compound & system & method & remark & result \\
\hline
gaseous WF3 & name: tungsten trifluoride & ωB97M-V//ωB97X-D3(BJ) & not checked against measurements; includes a large, rough spin-orbit shift; a ground state's spin is unsure; spin-contaminated & adiabatic ionization energy (AIE) 8.37 eV \\
gaseous Ir(Me-amd)2 & name: bis(N,N'-dimethylacetamidinato)iridium & PBE0-D3(BJ)//ωB97X-D3(BJ) & not checked against measurements; a ground state's spin is unsure & adiabatic ionization energy (AIE) 5.78 eV \\
gaseous CF & name: carbon monofluoride & B2GP-PLYP-D3(BJ)//ωB97X-D3(BJ) & - & adiabatic ionization energy (AIE) 9.23 eV; adiabatic electron affinity 0.45 eV \\
gaseous SeH(NEtMe) & name: (ethylmethylamido)hydridoselenium & ωB97M-V//ωB97X-D3(BJ) & not checked against measurements; the ion is at best metastable & adiabatic ionization energy (AIE) 7.60 eV \\
gaseous AlH(tBu) & name: (tert-butyl)hydridoaluminium & B2GP-PLYP-D3(BJ)//ωB97X-D3(BJ) & - & adiabatic ionization energy (AIE) 6.34 eV \\
gaseous OF & name: oxygen monofluoride & r2SCAN-D4//ωB97X-D3(BJ) & - & adiabatic ionization energy (AIE) 12.52 eV \\
gaseous ReO2F & name: fluorodioxorhenium & B2GP-PLYP-D3(BJ)//ωB97X-D3(BJ) & not checked against measurements & adiabatic ionization energy (AIE) 10.19 eV; E(neutral) − E(anion) with both at the neutral equilibrium geometry 1.67 eV; adiabatic electron affinity 2.04 eV; anion vertical detachment energy 2.42 eV \\
gaseous AsF2Cl & name: chlorodifluoroarsine & r2SCAN-D4//ωB97X-D3(BJ) & not checked against measurements & adiabatic ionization energy (AIE) 11.28 eV; adiabatic electron affinity 1.29 eV; anion vertical detachment energy 3.35 eV \\
gaseous CuI2 & name: copper diiodide & B2GP-PLYP-D3(BJ)//ωB97X-D3(BJ) & not checked against measurements; the double hybrid and the other functionals disagree; includes a large, rough spin-orbit shift; a ground state's spin is unsure & adiabatic ionization energy (AIE) 7.78 eV \\
gaseous Fe(CO)3(NH3) & name: amminetricarbonyliron & r2SCAN-D4//ωB97X-D3(BJ) & not checked against measurements; a ground state's spin is unsure & adiabatic ionization energy (AIE) 7.17 eV \\
gaseous Se(NH2)(NEtMe) & name: amido(ethylmethylamido)selenium & PBE0-D3(BJ)//ωB97X-D3(BJ) & not checked against measurements; the ion is at best metastable & adiabatic ionization energy (AIE) 7.13 eV; adiabatic electron affinity EA_ad (anion fragments into a weakly bound complex) -0.04 eV; VDE of the anionic complex of weakly interacting fragments 2.09 eV \\
gaseous SeMe2 & name: dimethylselenium & B2GP-PLYP-D3(BJ)//ωB97X-D3(BJ) & not checked against measurements & adiabatic ionization energy (AIE) 8.21 eV \\
gaseous MnO3 & name: manganese trioxide & CCSD(T)//ωB97X-D3(BJ) & not checked against measurements; a large triples correction; spin-contaminated & AIE (cation rearranges) 11.48 eV \\
gaseous WO(NMe2) & name: (dimethylamido)oxotungsten & r2SCAN-D4//ωB97X-D3(BJ) & not checked against measurements; a ground state's spin is unsure & adiabatic ionization energy (AIE) 7.11 eV; adiabatic electron affinity 0.86 eV; anion vertical detachment energy 0.94 eV \\
gaseous BMeI2 & name: diiodo(methyl)borane & r2SCAN-D4//ωB97X-D3(BJ) & not checked against measurements & AIE (cation rearranges) 8.88 eV; E(neutral) − E(anion) with both at the neutral equilibrium geometry 0.44 eV; adiabatic electron affinity 0.93 eV; anion vertical detachment energy 1.73 eV \\
gaseous SF4Cl & name: chlorotetrafluorosulfur & r2SCAN-D4//ωB97X-D3(BJ) & - & adiabatic ionization energy (AIE) 9.53 eV \\
gaseous ReO3Me & name: methyltrioxorhenium & ωB97M-V//ωB97X-D3(BJ) & not checked against measurements & AIE (cation rearranges) 10.22 eV; E(neutral) − E(anion) with both at the neutral equilibrium geometry 1.14 eV; adiabatic electron affinity 1.46 eV \\
gaseous CuCp(thf) & name: (cyclopentadienyl)(tetrahydrofuran)copper & r2SCAN-D4//ωB97X-D3(BJ) & not checked against measurements; the double hybrid and the other functionals disagree & adiabatic ionization energy (AIE) 6.25 eV \\
gaseous InCl(NHtBu) & name: (tert-butylamido)chloroindium & ωB97M-V//ωB97X-D3(BJ) & not checked against measurements & adiabatic ionization energy (AIE) 6.93 eV \\
gaseous BH(SiMe3) & name: hydrido(trimethylsilyl)boron & ωB97M-V//ωB97X-D3(BJ) & not checked against measurements & adiabatic ionization energy (AIE) 6.79 eV \\
gaseous [GaI3]2 & name: gallium triiodide dimer & r2SCAN-D4//ωB97X-D3(BJ) & not checked against measurements & AIE (cation rearranges) 8.31 eV; adiabatic electron affinity including structural rearrangement of the anion 2.86 eV \\
gaseous CH3OCH2CHCH3 & - & ωB97M-V//ωB97X-D3(BJ) & not checked against measurements & AIE (cation rearranges) 5.90 eV \\
gaseous SiHF2I & name: difluoroiodosilane & r2SCAN-D4//ωB97X-D3(BJ) & - & adiabatic ionization energy (AIE) 9.99 eV \\
gaseous GeF4 & name: germanium tetrafluoride & B2GP-PLYP-D3(BJ)//ωB97X-D3(BJ) & not checked against measurements & adiabatic ionization energy (AIE) 14.93 eV; E(neutral) − E(anion) with both at the neutral equilibrium geometry 0.19 eV; adiabatic electron affinity 1.37 eV; anion vertical detachment energy 3.63 eV \\